Computed values

AlHBr₂(ads) → AlBr₂(ads) + H(ads) on the Mo(110) surface by optB88-vdW//rev-vdW-DF2 (remark: the same calculation in rev-vdW-DF2 missed its lab check) -> activation barrier from the adsorbed reactant 0.11 eV, energy of the transition state relative to the gas-phase reactant -2.75 eV
splitting of chemisorbed CH₃CHCH into adsorbed CH₃CCH and a hydrogen adatom on Al-terminated θ-CuAl₂(001) by optB88-vdW//rev-vdW-DF2 (remark: the same calculation in rev-vdW-DF2 missed its lab check) -> activation barrier from the adsorbed reactant 1.02 eV
the reaction CH3C(CH2)CH2* → tmm* + H* on N-terminated ε-TaN(10-11), tmm: trimethylenemethane by optB88-vdW//rev-vdW-DF2 (remark: the same calculation in rev-vdW-DF2 missed its lab check) -> activation barrier from the adsorbed reactant 0.64 eV
the reaction Ru(CH3NC(CH3)NCH2)(Me-amd)(CO)2* → Ru(Me-amd)(CO)2* + CH3NC(CH3)NCH2* on Ru(10-11), Me-amd: N,N'-dimethylacetamidinate by optB88-vdW//rev-vdW-DF2 (remark: the same calculation in rev-vdW-DF2 missed its lab check; the top lies below the separated reactants or products) -> activation barrier from the adsorbed reactant -0.04 eV
surface reaction CH₃CH₂C_ads → CH₃CHC_ads + H_ads on NiSi(111), Ni/Si termination by rev-vdW-DF2 (remark: this method missed its lab check) -> activation barrier from the adsorbed reactant 0.73 eV
reaction Ir(Me-amd)(CO)* → Ir(CO)* + Me-amd* on Ir(111), Me-amd: N,N'-dimethylacetamidinate by r2SCAN+rVV10//rev-vdW-DF2 (remark: the same calculation in rev-vdW-DF2 missed its lab check) -> activation barrier from the adsorbed reactant 0.27 eV
decomposition of surface-bound CH₃CH₂OH to surface-bound CH₂CH₂OH and H on Rh(111) with 9.9 coadsorbed CO per nm², 1.01 nm² surface supercell by RPBE//rev-vdW-DF2 (remark: the reactant is unbound in this method, so this means little) -> activation barrier from the adsorbed reactant 1.69 eV
fragmentation of surface-bound Co(CO)(NO) into surface-bound Co(NO) and CO on CoSi(100) with Co/Si termination and a pre-existing Si adlayer of 15.4 atoms nm⁻², 1.17 nm² surface supercell by optB88-vdW//rev-vdW-DF2 (remark: the same calculation in rev-vdW-DF2 missed its lab check on clean surfaces' barriers; the surface itself rearranges; the layer rearranges into a higher form than its reference, and a lower one may exist) -> activation barrier from the adsorbed reactant 1.30 eV
the reaction Al(CH3CH(CH2)CH3)2(acac)* → Al(CH3CH(CH2)CH3)2* + acac* on Al/Ni-terminated NiAl(110), acac: acetylacetonate by RPBE//rev-vdW-DF2 (remark: only an estimate, as no saddle converged; the reactant is unbound in this method, so this means little) -> activation barrier from the adsorbed reactant 0.82 eV
surface decomposition of SiHBr* to SiH* + Br* on the Si termination of tetragonal-phase MoSi₂(112) by optB88-vdW//rev-vdW-DF2 (remark: the same calculation in rev-vdW-DF2 missed its lab check) -> activation barrier from the adsorbed reactant 0.16 eV
the reaction SiCl2I2* → SiCl2I* + I* on Si-terminated TaSi2(10-12) by rev-vdW-DF2 (remark: this method missed its lab check) -> activation barrier from the adsorbed reactant 0.12 eV, energy of the transition state relative to the gas-phase reactant -0.47 eV
surface reaction RhCl₂_ads → RhCl_ads + Cl_ads on RhAl(110), Al/Rh termination by rev-vdW-DF2 (remark: this method missed its lab check) -> activation barrier from the adsorbed reactant 0.35 eV